[r²SCAN-D4/SMD//B3LYP-D4] aqueous cleavage of the In-O bond of [In(OH)3-OSi(OH)3]⁻ (a cluster model of a silicate of In) by H2O2 (keeping its O-O bond), 3 additional explicit H₂O, etchant at 1 mol L⁻¹, path starting with binding of the new group at the metal center (remark: this method missed its lab check; includes the metal's uptake of water; the metal may hold too few waters; forms with a further bridge, which can be much lower, were left out): Gibbs free energy of the product complex relative to the separated reactants at 25 °C = -15.0 kJ/mol
[r²SCAN+rVV10] adsorbate-free GaAs(110), etch step (*As)2(*AsCl)GaCl → the surface without it + GaCl(g) (GaCl leaving; once the site has reacted with 1 Cl2), A_cell = 1.35 nm²: change in outward dipole moment per cell after the reaction step and removal of any gaseous product, relative to the surface before the step = 0.22 e Å
[PBEsol on r²SCAN geometries] Si2N2O, N primary knock-on atom (PKA), single 17.2 eV recoil event, 200-atom sinoite supercell with a > b > c at 0 K, struck atom 3-fold coordinated by Si, momentum along [-0.36 -1 0.1], at 69° to the direction of a bonded atom, initial line of flight passing 0.2 Å from the O atom 4.1 Å ahead (remark: not checked against measurements): total formation energy of the relaxed residual defects = 9.18 eV
[r²SCAN+rVV10] six-coordinated surface site of ScF3(100), top Sc atom (originally bonded to 6 F) carrying 3 NMe2 (the surface has 3 F fewer), 1.62 nm² slab cell (remark: a state may be metastable): net Bader charge on the Sc atom = 2.08 e, total Bader charge of the ligands = -1.72 e, outward atomic displacement of Sc = 1.79 angstrom, bond length from the Sc atom to its nearest bonded surface atom = 2.07 angstrom, number of surface bonds retained by the Sc atom = 1